Hf6NiRh5 [Immm] by r2SCAN => ΔEf -0.8 eV per atom
Rb2U2HfSe6 [C2/m, no. 12] by HSE06 => calculated direct gap Eg^dir 0.99 eV